DFT results

## tetragonal sodium in No. 139
PET-OMAD-S (machine-learned potential) results
elastic tensor component C11: 8.30 GPa
elastic tensor component C12: 8.01 GPa
elastic tensor component C13: 7.75 GPa
elastic tensor component C33: 8.70 GPa
elastic tensor component C44: 6.04 GPa

## trigonal InBN₂ in No. 156
MACE-MPA-0 (machine-learned potential) results
elastic tensor component C11: 74.43 GPa
elastic tensor component C12: 314.0 GPa
elastic tensor component C13: 94.12 GPa
elastic tensor component C33: 473.1 GPa
elastic tensor component C44: 71.83 GPa